DFT results

We ran DFT (r2SCAN) on AuScSnS3 (space group Cmcm) and found that its field gradient Vzz (Au) is -41.9 ×10²¹ V/m², its field gradient's asymmetry (Au) is 0.03, its quadrupole coupling size (Au) is 555 MHz and its highest NQR line (Au) is 277 MHz.
When C20H18Fe3N4O18 (space group P-1) is calculated with r2SCAN+rVV10 shifted to the HSE06 gap, the direct absorption at 589 nm is 13 per μm.